rev-vdW-DF2 run on reaction IrCl(CO)₂(a) → Ir(CO)₂(a) + Cl(a) on IrSi(011), Si termination, b < a < c axis convention finished: Ir-Cl bond length in the transition state (breaking bond) = 4.11 angstrom, ν_imag of the transition state (magnitude, slab frozen) = 61 1/cm, net charge on the adsorbate at the saddle point (Bader partitioning) = -0.92 e, ΔE_ZPE‡ for the forward reaction = -0.01 eV